Calculated properties

Compound  Space group  Case  Method  Electron affinity (EA) [eV]
Ga2PAs(11-20) slab  P3m1, No. 156  film thickness 7.8 Å  HSE06@PBE  3.55